First-principles data

| Formula | Space group | System | Method | Remark | Ionization energy [eV] |
|---|---|---|---|---|---|
| (010) Pb3Sn2S5 surface | C2/m | 5.8 Å film | PBE0@PBE | - | 5.19 |
| MgCdS2 | - | (11-20)-oriented film, about 8 Å thick ({110} on the underlying cubic axes), with Se for the outermost S | HSE06@PBE | - | 6.59 |
| 1T-HfS2 | - | free-standing 2D crystal, 1 layer | HSE06 | - | 6.93 |
| InGaTe2 | P6_3mc | free-standing 2D crystal, 3 layers | PBE+D4 | doubtful | 4.67 |
| (11-20) CuPt-ordered In2AsSb surface | - | 8.9 Å film | r2SCAN+D3(BJ) | - | 4.96 |
| LiGaSe2 | I-42d | (110) surface, 10.4 Å film | r2SCAN | - | 6.28 |
| Bi3Sb3Se4Te5 | - | free-standing 2D crystal | r2SCAN+rVV10 | doubtful | 5.27 |
| Al2SeS | R3m | free-standing 2D crystal, 3 layers | PBE+D3(BJ) | doubtful | 5.56 |
| Sc2AlN3 | Cmc21 | (100) surface, 10.6 Å film | PW91 | - | 2.75 |
| Ge2SeS | - | free-standing 2D crystal | PBE | - | 4.67 |
| (010) Si2P2O surface | Cmc2_1 | 6.4 Å film | LDA | - | 5.43 |
| HfPt2S6 | C2/m | sheet, 2 layers | PBE | - | 5.92 |
| lautite (CuAsS) | Pnma | (100) surface plane, 11.2 Å film | r2SCAN | - | 4.36 |
| (11-20) Al2NP surface | R3m | 5.2 Å film | HSE06 | - | 5.77 |
| WSeTe | P-3m1 | free-standing 2D crystal, 3 layers | rVV10 | doubtful | 4.95 |
| (110) zinc blende CuCl surface | F-43m | 9.4 Å film | PBEsol | - | 5.28 |